tetragonal ordered Sr3In0.5Al0.5 (I4/mmm) by TM → density of states within about 0.2 eV of the Fermi energy 0.991 states/eV per atom